Computed values

HfNb2Ti3C6 [#12]
functional: r2SCAN
a-axis lattice constant: 5.439 Å
lattice parameter b: 9.426 Å
unit-cell edge length c: 5.413 Å

PtAg5 [#189], (10-10) facet, 17.0 Å thin film
functional: r2SCAN+SOC
average DOS within approximately ±0.2 eV of the Fermi level: 0.281 states/eV per atom

La8Ge5As [#82], neutral missing germanium atom (site 2 of 2), 28 atoms/cell
functional: r2SCAN
mean outward displacement of first-shell atoms from the defect site: 0.065 Å
displacement d_max of the most displaced host atom: 0.144 Å

La2PdAl6, (10-10)-oriented slab, ca. 10 Å thick, in the ordered crystal's own setting, outermost Al sites occupied by In
functional: vdW-DF-cx
work function φ: 3.4 eV